* Hg3Bi3Te5Se in Cm, no. 8: PET-OMAD-S (machine-learned potential) (remark: without LO-TO splitting) highest-frequency Γ mode without LO–TO splitting 118 cm-1
* Sr2AlNbO6 in Fm-3m, +1.2% uniaxial strain along [111]: HSE06 calculated band-gap energy 4.6 eV